r2SCAN+rVV10 predicts that the thorium platinum carbide Th₆PtC₄ (space group C2/m) has a heat of formation of -0.5 eV/atom.
r2SCAN gives Zr3InC (space group Pm-3m) a heat of formation of -0.6 eV/atom.
PBEsol predicts that NbPt₂ intermetallic (space group Immm) has a heat of formation of -0.7 eV/atom.
r2SCAN gives the strontium bismuth oxide SrBiO₃ (space group P2₁/c) a heat of formation of -2.0 eV/atom.
r2SCAN gives K6ZnSe4 (space group P63mc) a heat of formation of -1.3 eV/atom.
r2SCAN+rVV10 gives the tungsten molybdenum sulfide W₃MoS₈ (space group P6̄m2) a heat of formation of -0.9 eV/atom.
r2SCAN gives Cu₂FeGeS₄ (space group Pmn2₁) a heat of formation of -0.5 eV/atom.
r2SCAN0 gives the lutetium cadmium oxide Lu₂CdO₄ (space group Fd3̄m) a heat of formation of -3.1 eV/atom.
rev-vdW-DF2 predicts that the potassium copper selenide KCuSe₂ (space group Pnma) has a heat of formation of -0.5 eV/atom.
r2SCAN predicts that kesterite Ag₂ZnSnTe₄ has a heat of formation of -0.3 eV/atom.
r2SCAN predicts that Ba₇SiN₆ (space group Pbcn) has a heat of formation of -0.8 eV/atom.
optB86b-vdW gives La₇Ir₅ intermetallic (space group C2/m) a heat of formation of -0.7 eV/atom.
r2SCAN predicts that the calcium gold silicide Ca₂Au₆Si₃ (space group P6̄2m) has a heat of formation of -0.5 eV/atom.
r2SCAN+rVV10 predicts that Tl₈S₃Cl₂ (space group C2/m) has a heat of formation of -0.6 eV/atom.
r2SCAN gives MgPd₆Tl intermetallic (space group I4mm) a heat of formation of -0.4 eV/atom.
r2SCAN+rVV10 predicts that the holmium iron boride HoFe₄B (space group P6/mmm) has a heat of formation of -0.2 eV/atom.
r2SCAN predicts that distrontium iridium tetroxide (space group I4/mmm) has a heat of formation of -2.2 eV/atom.
PBE0 predicts that Li2ZrTeO6 (space group R3) has a heat of formation of -2.2 eV/atom.
r2SCAN predicts that the magnesium tin oxide Mg₂Sn₃O₈ (space group P4₃32) has a heat of formation of -2.2 eV/atom.
r2SCAN+U gives Mg₂MnAsO₆ (space group P1) a heat of formation of -2.2 eV/atom.
r2SCAN predicts that the scandium tungsten carbide Sc₂WC₂ (space group P3̄m1) has a heat of formation of -0.5 eV/atom.
r2SCAN predicts that Fe15GaGe4 (space group R-3m) has a heat of formation of 0.0 eV/atom.
r2SCAN gives Mg₂TeO₅ (space group C2/c) a heat of formation of -2.1 eV/atom.
r2SCAN predicts that Y2ON (space group R-3m) has a heat of formation of -2.6 eV/atom.